* Hf6CP2 (P21/c): r²SCAN volume 17.6 Å³ per atom
* BiCoS2 (R-3m): r²SCAN interband ε2 (0.5 eV) 2.2, interband ε2 (0.75 eV) 4.7, interband ε2 (1 eV) 10, interband ε2 (1.25 eV) 14, interband ε2 (1.5 eV) 19, interband ε2 (2 eV) 17
* SnRhNiTi (I-4m2): r²SCAN mean Bader charge (Ti) 1.41 e, mean Bader charge (Ni) -0.39 e, mean Bader charge (Rh) -1.17 e, mean Bader charge (Sn) 0.15 e
* V6C2N (P-3m1): r²SCAN mean Bader charge (V) 0.92 e, mean Bader charge (C) -1.86 e, mean Bader charge (N) -1.78 e
* La2Rh3PdGa4 (P-4m2): r²SCAN colour CIELAB (L*) 79, colour CIELAB (a*) -4, colour CIELAB (b*) 0.00, colour CIELAB (C*) 4
* Pt2NiZnO6 (Cmmm): r2SCAN+U distance to the next valence band 0.99 eV
* HfZr2Ni4Bi2Sb2 (I-42m): r²SCAN energy above hull 0.0 meV/atom, cohesive energy 4.75 eV/atom, density 9.18 g/cm³, formation energy with spin-orbit coupling -0.548 eV/atom
* RhCoY2B2N2 (P-4m2): r²SCAN absorption of a small sphere in water (400 to 700 nm) 19 μm²/μm³, absorption of a small sphere in water (700 to 1350 nm) 6.5 μm²/μm³